* H_i close to the Ge(001)–Al$_{2}$O$_{3}$ boundary, 2.2 Å into the amorphous Al2O3 from interface 2, the lower (001) face of Ge against Al2O3, bonded to 1 O at charge +1, bonded to 1 O at charge -1: TASK (remark: one site in one model; the H stays a proton, with its electrons on the stack's own atoms; the same calculation in HSE06 missed its lab check) +1/-1 trap level above the germanium valence band edge 0.41 eV
* amorphous In-Ga-Zn oxide (In:Ga:Zn = 3:2:1), In atom (with a share of the trapped electrons; neighbours O at 2.08, 2.13 and 2.18 Å; nearest metal In at 2.95 Å; 4.0 Å from the defect) at an O vacancy holding one H (charge -1; as H on metal; the missing O was bonded to 2 In, 1 Ga and 1 Zn; nearest metals Ga at 1.9 Å, Zn at 2.1 Å, In at 2.2 Å, In at 2.4 Å and In at 3.6 Å): r²SCAN (remark: such values missed their lab check, which had only other elements; a learned potential made the glass; it may ionize in a larger cell; metals trap two of the electrons, and in HSE06 such forms are almost never as stable as charge +1) ¹¹⁵In C_Q -204 MHz, quadrupolar asymmetry parameter η$_{Q}$ 0.63
* a-InGaO (In:Ga = 1:5), O atom (bonded to 3 Ga; 3.66 Å from the defect) at an O vacancy (charge 0; the missing O was bonded to 3 Ga; nearest metals Ga at 1.4 Å, Ga at 1.6 Å, Ga at 2.8 Å, Ga at 3.2 Å and Ga at 3.4 Å): HSE06 on r²SCAN geometries (remark: such values missed their lab check; a learned potential made the glass) electric quadrupole coupling constant C_Q of the O-17 nucleus 6.03 MHz
* the reaction C6H6* + O* → cyclo[CCHCHCHCHCH]* + OH* on Ir(100): r²SCAN+rVV10//rev-vdW-DF2 (remark: not checked against measurements) reaction energy E$_{rxn}$, non-interacting separate adsorbates 0.58 eV
* HfCp(NMe2)3 adsorbed on bare W(110), coverage 0.88 per nm², intact: vdW-DF2 (remark: the same calculation in r2SCAN+rVV10 missed its lab check; partly dissociated, with a bond stretched by over 18%) adsorption energy (negative if bound) -1.70 eV
* HNMe2 adsorbed on AlN(10-10), with one F on each top Al and one H on each top N, associative (non-dissociative) adsorption at 1.08 nm⁻²: r²SCAN+rVV10 (remark: not checked against measurements) adsorption energy (negative if bound) -0.87 eV
* HfZrO4 in Pc, Al on Hf's site next to Ti on Hf's site, polar orthorhombic phase, Hf and Zr in alternate (001) planes, charge -1: r²SCAN (remark: such values missed their lab check, which had only other elements) Hf 4f E$_{B}$(defective) − E$_{B}$(pristine) in the initial-state picture for an atom 4.3 Å from the defect centre -0.35 eV, Zr 3d E$_{B}$(defective) − E$_{B}$(pristine) in the initial-state picture for an atom 4.5 Å from the defect centre -0.20 eV, Zr 3d E$_{B}$(defective) − E$_{B}$(pristine) in the initial-state picture for an atom 5.3 Å from the defect centre -0.34 eV
* Ge(100)-(2×1)-H phase with all dimers doubly occupied as H–Ge–Ge–H, band of the C-C stretch of CH3 bonded to C (mixed with the rock of CH3 bonded to C; N-C stretch of CH2 bonded to C and N; the lower in wavenumber of 2 such; 3 modes per cell) at the reacting site after the step Ge-H* + Hf(NEtMe)4 → Ge-Hf(NEtMe)3* + HNEtMe, cell area 1.3 nm²: GGA-PBEsol (remark: not checked against measurements; the product may have lower forms) integrated IR absorption intensity per cell, polarised along the surface normal 7.7 km/mol
* bare m-HfO$_{2}$(001) surface, surface Hf atom (bonded to 5 O, and to O of the adsorbate; 1.3 Å below the adsorbate-free surface's top heavy atom) beside intact adsorbed Mo(CO)6, adsorbed at a surface density of 0.95 × 10¹⁴ per cm²: PBEsol ΔSCF on r²SCAN+rVV10 geometries (remark: its lab check passed, but had no case like this; the surface is metastable, as it has a lower form; its calibration, in a metal, may not carry over; a bond of the surface opens; less sure for a transition metal in a compound) binding energy E$_{b}$ of the hafnium 4f7/2 level with respect to the vacuum level of the surface without adsorbates (calibrated to one measured line) 21.67 eV
* carbon on the oxygen site with added hydrogen near the interface of a-Al$_{2}$O$_{3}$ on a-InGa$_{3}$Zn$_{2}$O$_{8}$, 5.9 Å into the a-InGa$_{3}$Zn$_{2}$O$_{8}$ from interface 1: HISS (remark: one site in one model; the glass itself may hold the carrier; the passivant doesn't stay bonded at the defect; includes a wider rearrangement of the stack; an unsure charge correction; its depth differs with its charge; the same calculation in HSE06 missed its lab check) E(+7/+5) − E$_{V}$, with E$_{V}$ of amorphous InGa$_{3}$Zn$_{2}$O$_{8}$ 3.58 eV
* amorphous InGaZnO$_{4}$ (a-InGaZnO$_{4}$), In atom (neighbours O at 2.08, 2.10, 2.12, 2.18 and 2.23 Å; nearest metal Ga at 2.98 Å; 2.53 Å from the defect) at an O vacancy (charge +2; the missing O was bonded to 1 In, 1 Ga and 2 Zn; nearest metals Zn at 1.9 Å, Ga at 2.0 Å, Zn at 2.4 Å, In at 2.5 Å and Ga at 3.2 Å): r²SCAN (remark: not checked against measurements; a learned potential made the glass; without the cell's charged background, about 0.2 eV higher per unit of positive charge; with the core hole its sign may differ) ΔE$_{B}$(In 1s, initial state) with respect to the pristine-film In average 0.15 eV, initial-state ΔBE(In 1s) vs. the same atom without the defect 0.30 eV
* pristine α-Al$_{2}$O$_{3}$(1$\bar{1}$02), ordered monolayer of the sulfonic acid C18H38O3S (R-SO3H → RSO3* + H*, R = octadecyl, H* on a surface anion), molecules packed at 2.74 per nm², 2 to a cell: optB88-vdW on rev-vdW-DF2 geometries (remark: not checked against measurements) energy of reaction per attached molecule starting from the unfunctionalised substrate and the gas (negative if downhill) -5.44 eV
* ZrN(100)-supported Pd_5 cluster (bare support), lowest-energy geometry found, no chemical reaction with the support: GGA-PBEsol (remark: the same calculation in r2SCAN+rVV10 missed its lab check) energy released per atom when isolated adatoms aggregate into the cluster (positive if exothermic) 0.66 eV, energy to remove one atom from the cluster as an isolated adatom 1.09 eV, E$_{form}$ per atom (vs. bulk metal) 0.45 eV, binding energy per atom relative to free atoms (positive = bound) 3.99 eV, fragmentation energy into adsorbed clusters of 3 and 2 atoms 1.38 eV
* one F atom on free-standing graphene with a six-atom hole (one ring) whose 6 rim atoms each carry one F: HSE06-D3(BJ) on r²SCAN+rVV10 geometries (remark: barely checked against measurements) E$_{ads}$ at the preferred site (vs. isolated atom, > 0 if bound) 2.39 eV, deepest-site energy referenced to half the gas-phase F$_{2}$ energy, negative if favorable -1.64 eV, energy of the deepest site relative to adsorption on the pristine sheet -1.15 eV
* hydroxylated α-cristobalite SiO$_{2}$(101) with 4.9 single silanols per nm², reaction O-SiH2(NEt2)* + OH → O-SiH(NEt2)(OH)* + H (ligand's substitution by a radical; following O-H* + SiH2(NEt2)2 → O-SiH2(NEt2)* + HNEt2; the grafted Si is bonded to one O of the surface), 1.63 nm² surface cell: r²SCAN+rVV10 new Si-O bond length in the product 1.65 Å
* bare cubic TaN(100), distorted, Mo atom (in Cl4MoO; bonded to O and 4 Cl, and to N and 2 Ta of the surface) of reacted MoOCl4 (split into Cl4Mo (on N and Ta) and O (on Ta)), coverage 0.65 per nm²: RPBE ΔSCF on r²SCAN+rVV10 geometries (remark: not checked against measurements; the thin slab distorts; the surface is metastable, as it has a lower form; the slab is probably too thin, so it may be 0.4 eV off; other products may be lower; less sure for a transition metal in a compound) Mo 3d5/2 CLS after adding the surface's pre-adsorption work function (ref. Mo bonded to O and 4 Cl in MoOCl$_{4}$ gas) -7.96 eV